| crystal | case | theory | remark | core-level O 1s binding-energy shift (relative to its element's mean in the defect-free film) [eV] |
|---|---|---|---|---|
| underdense amorphous InGaZnO4 of density 4.75 g/cm³ | O atom (of a hydroxyl; neighbours Zn at 1.91 Å (which has 4 O), In at 2.26 Å (4 O); H at 0.977 Å; 0.98 Å from the defect) at interstitial H (charge -1; as a hydroxyl; nearest metals Zn at 2.3 Å, Ga at 2.3 Å, In at 2.6 Å, In at 2.8 Å and In at 2.8 Å) | HSE06 ΔSCF on r2SCAN geometries | a learned potential made the glass; it may ionize in a larger cell; metals trap two of the electrons, and in HSE06 such forms are almost never as stable as charge +1; includes a lasting rearrangement of the glass; without the cell's charged background, about 0.2 eV higher per unit of positive charge | -0.16 |